Computed values

* NdIrIn$_2$ (Cmcm, no. 63): r²SCAN ρ (I ∥ a) at 300 K 38 micro-ohm cm, b-axis resistivity at 300 K 52 micro-ohm cm, resistivity parallel to c at 300 K 35 micro-ohm cm
* Li$_2$AgSn$_2$ (I4$_1$/amd, no. 141): r²SCAN ρ (I ∥ a) at 300 K 14 micro-ohm cm, resistivity parallel to c at 300 K 22 micro-ohm cm
* LaMgZn$_2$In (I-4m2, no. 119): r²SCAN ρ (I ∥ a) at 300 K 22 micro-ohm cm, resistivity parallel to c at 300 K 22 micro-ohm cm
* ZrNiAl-type LaPtSn: PBEsol + SOC ρ (I ∥ a) at 300 K 77 micro-ohm cm, resistivity parallel to c at 300 K 33 micro-ohm cm
* BaPtGe$_3$ (I4mm, no. 107): PBEsol + SOC ρ (I ∥ a) at 300 K 19 micro-ohm cm, resistivity parallel to c at 300 K 27 micro-ohm cm
* Ir$_5$Sn$_7$ (I4mm, no. 107): r²SCAN ρ (I ∥ a) at 300 K 55 micro-ohm cm, resistivity parallel to c at 300 K 95 micro-ohm cm
* BaIr$_2$B$_2$ (I4/mmm, no. 139): r²SCAN ρ (I ∥ a) at 300 K 24 micro-ohm cm, resistivity parallel to c at 300 K 44 micro-ohm cm
* ThNi$_2$B$_2$C (I4/mmm, no. 139): r²SCAN ρ (I ∥ a) at 300 K 24 micro-ohm cm, resistivity parallel to c at 300 K 37 micro-ohm cm
* Sc3Ru2Pd (P4/mmm): r²SCAN ρ (I ∥ a) at 300 K 8.2 micro-ohm cm, resistivity parallel to c at 300 K 6.5 micro-ohm cm
* LaNi (Cmcm, no. 63): r²SCAN ρ (I ∥ a) at 300 K 38 micro-ohm cm, b-axis resistivity at 300 K 82 micro-ohm cm, resistivity parallel to c at 300 K 31 micro-ohm cm
* CaNiRuB$_2$ (I-4m2, no. 119): r²SCAN ρ (I ∥ a) at 300 K 32 micro-ohm cm, resistivity parallel to c at 300 K 320 micro-ohm cm
* Hf2GaC (P63/mmc): PBEsol + SOC ρ (I ∥ a) at 300 K 13 micro-ohm cm, resistivity parallel to c at 300 K 79 micro-ohm cm
* La$_2$Ru$_5$Ga$_9$ (I4/mmm, no. 139): r²SCAN ρ (I ∥ a) at 300 K 46 micro-ohm cm, resistivity parallel to c at 300 K 54 micro-ohm cm
* Ca$_2$ZrIr$_3$ (P6$_3$/mmc, no. 194): PBEsol + SOC ρ (I ∥ a) at 300 K 170 micro-ohm cm, resistivity parallel to c at 300 K 190 micro-ohm cm
* MoIr$_3$ (P6$_3$/mmc, no. 194): PBEsol + SOC ρ (I ∥ a) at 300 K 16 micro-ohm cm, resistivity parallel to c at 300 K 16 micro-ohm cm
* Zr$_2$TaNbGe$_2$ (Immm, no. 71): r²SCAN ρ (I ∥ a) at 300 K 15 micro-ohm cm, b-axis resistivity at 300 K 15 micro-ohm cm, resistivity parallel to c at 300 K 27 micro-ohm cm